First-principles data

Cu2GeMgTe4 (space group I-42m), at a pressure of 4 GPa by DFT (PBEsol) → atomic volume 26.1 Å³/atom
As2BrIZn4 (space group I-4), under biaxial strain of -0.8% in the (100) plane by DFT (PBEsol) (remark: doubtful) → relative permittivity ε_r (electronic contribution, averaged over directions) 7.895, static refractive index n(0) averaged over directions 2.810
PdPtAgGa (space group I4/mmm) by DFT (r2SCAN) → a 4.125 Å, c-axis lattice parameter 14.38 Å, volumetric mass density 13.00 g/cm³, nearest-neighbor distance averaged over all atoms 2.656 Å
AlFeHfRu (space group F-43m) by PET-OMat-S (machine-learned potential) → lowest optical phonon frequency at Γ (imaginary shown as negative) 184.5 1/cm